First-principles data

| Formula | Symmetry | Case | Functional | Remark | Result |
|---|---|---|---|---|---|
| 4H-SiC | - | Pt_Si, 4H polytype, charge +1, spin 1/2, on the hexagonal site of Si, about Cs symmetry, nucleus: Si with 4 C at 1.87 to 1.88 Å, 3.14 Å from the atom with the most spin, mean of 2 alike | PBEsol on HSE06 geometries | the isotropic part lacks core polarization | isotropic part of the ²⁹Si hyperfine tensor -16.1 MHz; ²⁹Si anisotropic HFCC A_aniso (A∥ = A_iso + 2A_aniso) -1.34 MHz |
| H2O2/HF(aq) oxidation of SiF3-H (Si-H bond) | - | microsolvated by 3 additional waters, 1 M etchant with its components preassociated, oxidation via a stepwise route | LC-ωPBE-D3(BJ)/SMD//B3LYP-D4 | this method missed its lab check; the change with temperature is unreliable | lg(k/s⁻¹) per bond from Eyring theory at 80 °C and c(preassociated etchant) = 1 mol/L -2.8 |
| diamond cubic Si | Fd-3m | S on Si's site next to interstitial H, charge 0, spin 1/2, about C3v symmetry, nucleus: Si with 4 Si at 2.36 to 2.37 Å, 5.91 Å from the atom with the most spin, mean of 6 alike | HSE | the cell is far too small for this state; the isotropic part lacks core polarization | isotropic part of the ²⁹Si hyperfine tensor -16.6 MHz; ²⁹Si anisotropic HFCC A_aniso (A∥ = A_iso + 2A_aniso) -0.57 MHz |
| TiSi2 (titanium silicide) | Cmcm | Be diffusing by the vacancy mechanism, on the Si site, paired with a V_Si, axes a < c < b, rich limits from the pure elements or spontaneous vacancy formation, competing phases ignored | r²SCAN | this method missed its lab check; diffusion in real samples may be far faster | activation energy of diffusion with equilibrium vacancies, Ti-rich 1.43 eV; activation energy of diffusion with equilibrium vacancies, Si-rich 2.13 eV |
| wurtzite ZnO | P63mc | Tc on Zn's site, charge +2, spin 1/2, about Cs symmetry, nucleus: Tc with 5 O at 1.84 to 2.15 Å, part of the defect and with the most spin | r²SCAN on HSE06 geometries | not checked against measurements; the ground state is unsure; the sign means little, as η is near 1 | quadrupole coupling constant CQ of ⁹⁹Tc 64.3 MHz |
| product complex of the gas-phase ligand exchange MgCp2 + AlCl3 → MgCpCl + AlCpCl2 | - | multiplicity = 1 | ωB97M-V//ωB97X-D3(BJ) | not checked against measurements | relative enthalpy ΔH at 298 K (isolated reactants taken as zero) -131.5 kJ mol⁻¹ |
| an intermediate of the gas-phase ligand exchange RhCl(PF3)2 + Al(C2H5)3 → Rh(C2H5)(PF3)2 + Al(C2H5)2Cl | - | singlet, with both the old and the new bonds | PBE0-D3(BJ)//ωB97X-D3(BJ) | not checked against measurements | relative enthalpy ΔH at 298 K (isolated reactants taken as zero) -174.4 kJ mol⁻¹ |
| tetragonal rutile SnO2 | - | Sc_Sn, charge +1, spin 1, about C2v symmetry, nucleus: O with 2 Sn at 2.06 Å and 1 Sc at 2.08 Å, 2.9 Å from the atom with the most spin, mean of 2 alike | r²SCAN on HSE06 geometries | - | ¹⁷O quadrupole coupling constant 4.37 MHz; ∫(ρ↑ − ρ↓) dV over the atom's Voronoi cell 0.066 electrons |
| amorphous In-Ga-Zn-O (In:Ga:Zn = 2:1:1) | - | O atom (bonded to 3 In and 1 Zn; 3.25 Å from the defect) at an O vacancy (charge 0; the missing O was bonded to 2 In, 1 Ga and 1 Zn; nearest metals Ga at 2.2 Å, Zn at 2.2 Å, In at 2.3 Å, In at 2.6 Å and In at 3.0 Å) | r²SCAN | not checked against measurements; a learned potential made the glass; includes a lasting rearrangement of the glass; with the core hole its sign may differ | initial-state O 1s core-level shift (CLS) from the mean O binding energy in the defect-free film 0.09 eV; initial-state oxygen 1s core-electron binding energy minus that of the same atom without the defect -0.15 eV |
| B1 MgO | - | O_i, charge 0, D3d symmetry, local vibrational mode: the only one, mainly a stretch of O-O | RPBE at r²SCAN's lattice | its lab check passed, but had no case like this | harmonic frequency ω 1082 cm⁻¹ |
| the product complex of the gas-phase abstraction Pt(CH3)3Cp + O → Pt(CH2)(CH3)2Cp + OH | - | triplet | ωB97X-D3(BJ) | - | C-H bond length (bond that breaks during the reaction) 2.05 Å; C–H Mayer BO (bond cleaved in the reaction) 0.14; r_O–H (bond formed during the reaction) 0.99 Å; O–H Mayer BO (bond made in the reaction) 0.90 |
| hexagonal La2O3 | P-3m1 | Zr on La's site next to interstitial O, charge 0, spin 1/2, about Cs symmetry, nucleus: La with 8 O at 2.38 to 2.98 Å, 2.98 Å from the atom with the most spin, mean of 2 alike | r²SCAN on HSE06 geometries | this charge is never the stable one; the isotropic part lacks core polarization | ¹³⁹La isotropic hyperfine coupling constant -18.4 MHz; ¹³⁹La dipolar hyperfine term A_dip (A∥ = A_iso + 2A_dip) -1.26 MHz |
| a-GeS2 | - | reaction S-S + HCl → S-Cl + H-S of one molecule with one S-S bond, d(S–S) = 2.06 Å for a single typical bond, attacked S: 1 S, 1 Ge, leaving S: 1 S, 1 Ge, 95° to the bond | PBE0-D3(BJ) on r²SCAN+rVV10 geometries | barely checked against measurements; a learned potential made the glass; other bonds change too; probably about 0.2 eV too low, to judge by coupled cluster on molecules; the highest of 2 saddles | transition state energy ETS (referenced to the free gas and pristine glass) 1.50 eV; barrier height from the molecule's lowest-energy configuration adjacent to the bond 1.70 eV |
| Hf | P63/mmc | Si diffusing interstitially | PBEsol on r²SCAN geometries | not checked against measurements | transition-state solution energy of Si, highest saddle, vs. elemental bulk Si 1.69 eV |
| bare (111) facet of bixbyite-structured Y2O3 | - | ligand transfer O* + Hacnac → O-H* + acnac* (acnac = 4-iminopent-2-en-2-olate), which hands acnac to a top Y atom (originally bonded to 5 O), surface unit cell of 1.94 nm² | r²SCAN+rVV10 | not checked against measurements; the ligand ends on another atom | reaction energy relative to the separated reactants -2.48 eV |
| aqueous [WO2(C7H4O3)(OH)(H2O)]⁻ | - | octahedral, singlet, ligand bound by 1 carboxyl O and 1 phenolic O; ligand, in any protonation state: salicylate | ωB97M-V/SMD//B3LYP-D4 with 12 explicit outer waters | - | total outer-water charge (IAO) -0.08 e |